compound & space group & method & V/N [Å3/atom] \\
\hline
rubidium lanthanum tantalate & P4/mmm, #123 & r2SCAN & 15.3 \\